Ba2MgO3 (P-3m1) by HSE06 -> calculated energy band gap 3.48 eV
Hg4SSe2Te (R3m) by LAK -> calculated energy band gap 0.00 eV
ordered In0.8Ga0.2As0.2Sb0.8 (Imm2), at p = 6 GPa by PBE0 -> calculated energy band gap 1.27 eV
ordered Mg0.25Hg0.75S0.75Te0.25 (Pmn2_1) by HSE06 -> calculated energy band gap 1.16 eV